LDA+U run on tetragonal GaAl2CaSi [I4mm] finished: volume = 18.5 Å^3/atom
optB88-vdW run on monoclinic In4TlCl2Br3 [C2/m] finished: heat of formation = -1.06 eV atom⁻¹